Computed values

When a substitutional oxygen impurity at the nitrogen site (O_{N}) (site 3 of 3) in monoclinic Zr₆CN₅ (P2/m) (sublattice concentration 1/10) is calculated with r2SCAN, the substitutional energy is -1.6 eV. We ran LDA on a substitutional boron impurity at the silicon site (B_{Si}) (site 6 of 8) in orthorhombic Ge₃Si₄ (Imm2) (sublattice concentration 1/16) and found that its substitutional energy is 0.9 eV.